First-principles data

BiAcNa2Se4 in P2/m, #10 by MACE-MPA-0 (machine-learned potential) (remark: without LO-TO splitting) → highest Γ-point phonon frequency 178 cm^-1
TaZr2Mn in Immm, on the lattice of TaNb2Mn by r²SCAN → electronic density of states near the Fermi level (within about 0.2 eV) 0.843 states/eV per atom, mean Fermi speed 3.933 10⁵ m/s
Ge4SSeTe2 in Pm, #6 by HLE17 → hole effective mass (harmonic mean over directions) 1.490 m₀
Zr3FeRh2 in P4/mmm by HSE03 → net spin moment 0.40 μB per atom
copper metastannate in Pmma, #51 by HISS → net spin moment 0.20 μB per atom
NiHfP in P-6m2, #187, +1.2% (0001) biaxial strain by r²SCAN → lowest Γ-point phonon frequency excluding acoustic modes (imaginary reported as negative) 128.6 cm^-1
Tl2RbGd3S6 in C2/m, #12 by LDA+U → net spin moment 1.75 μB per atom
Y2H2Se3S in Pm, #6 by rVV10 → V/N 23.8 Å^3/atom
WInN3 in R3c, #161 by r²SCAN → mass per unit volume 9.335 g/cc, average distance from each atom to its closest neighbor 1.927 Å, a-axis length 5.372 Å, unit-cell parameter c 14.55 Å, In-site bond length averaged over the 6 nearest neighbours 2.281 Å
SnHgCuAuS4 in I-4, #82 by r²SCAN → lowest Γ-point phonon frequency excluding acoustic modes (imaginary reported as negative) -37.60 cm^-1
CdSiTeO6 in P312, #149 by PBEsol → low-frequency dielectric constant 10.7
Ga2B2P3Sb in R3m by PET-OMAD-S (machine-learned potential) → C44 52.24 GPa, Poisson's ratio (Voigt–Reuss–Hill average) 0.244, theoretical Vickers hardness (Hv, empirical model) 9.043 GPa, longitudinal sound speed in the polycrystalline material 6.254 km/s, aggregate shear-wave velocity VS 3.639 km/s, θD from the mean sound velocity 465.2 K
BeKN in Cmce, #64 by r²SCAN → heat of formation -0.65 eV/atom
MgCu2-type Ni2Y, calculated on the CmNi2 crystal lattice by BLYP → calculated VBM–CBM gap 0.00 eV
MgNb2Ti in P4/mmm, on the lattice of MgZr2Ti by r²SCAN → electronic density of states near the Fermi level (within about 0.2 eV) 1.433 states/eV per atom, mean Fermi speed 1.955 10⁵ m/s
Mg2SiGeAs4 in I-4 by LDA → V/N 23.3 Å^3/atom
Zn4W2Ti5Hf in I4/mmm, #139 by HSE06 → heat of formation -0.14 eV/atom
strontium dioxide in Cmcm, #63, +2.25% axial strain along [001] at fixed cross-section by TM (remark: doubtful: it relaxed to a cell whose proportions differ from the given one's by over 8%) → strain-induced change in total energy 4.052 meV/atom, applied uniaxial stress (σ > 0 for tension) 3.643 GPa
3R-molybdenum(IV) sulfide, [11-20] axis strained uniaxially by -1.5% by LDA → calculated VBM–CBM gap 0.73 eV
Hf4CN3 in Cmmm, #65 by HSE06 → electronic density of states near the Fermi level (within about 0.2 eV) 0.214 states/eV per atom
Zn2Hg3SeTe4 in R3m, #160 by HISS+SOC → calculated direct band gap 0.242 eV
titanium(III) nitride, +2% (111) biaxial strain by LDA → electronic density of states near the Fermi level (within about 0.2 eV) 0.407 states/eV per atom, mean Fermi speed 7.129 10⁵ m/s, strain-induced change in total energy 13.42 meV/atom, mean in-plane stress (negative in compression) 11.66 GPa
caesium tetrachlorozincate in I4/mmm, #139 by PBEsol+D3 → lowest Γ-point phonon frequency excluding acoustic modes (imaginary reported as negative) 49.84 cm^-1
Mg3Hg3S4Te2 in P3m1 by HSE06 → V/N 27.6 Å^3/atom